Simulation summary

With r2SCAN, we obtain for ZnNi₃Zr₃ [Cmcm, no. 63] a unscreened plasma energy of free electrons of 3.21 eV, a least unscreened plasma energy over polarisations of 2.36 eV, a lowest plasmon of 15.41 eV, a plasmonic quality −ε1/ε2 at 633 nm of 0.20, a sunlight absorbed by an opaque piece of 38 % and a daylight through a 10 nm film of 23 %.
With r2SCAN, we obtain for PdIr₃Y₄ [P4/mmm, no. 123] a unscreened plasma energy of free electrons of 4.80 eV, a least unscreened plasma energy over polarisations of 4.57 eV, a lowest plasmon of 10.81 eV, a plasmonic quality −ε1/ε2 at 633 nm of 0.67, a sunlight absorbed by an opaque piece of 38 % and a daylight through a 10 nm film of 43 %.
Calculations on Ni₄ScSi₂ [P4₂/mnm, no. 136] with r2SCAN yield a unscreened plasma energy of free electrons of 3.49 eV, a least unscreened plasma energy over polarisations of 2.97 eV, a lowest plasmon of 18.18 eV, a plasmonic quality −ε1/ε2 at 633 nm of 0.31, a sunlight absorbed by an opaque piece of 39 % and a daylight through a 10 nm film of 29 %.
Calculations on Zn₃Sr₂ [Cmcm, no. 63] with r2SCAN yield a unscreened plasma energy of free electrons of 4.18 eV, a least unscreened plasma energy over polarisations of 3.45 eV, a lowest plasmon of 10.03 eV, a plasmonic quality −ε1/ε2 at 633 nm of 1.3, a sunlight absorbed by an opaque piece of 28 % and a daylight through a 10 nm film of 47 %.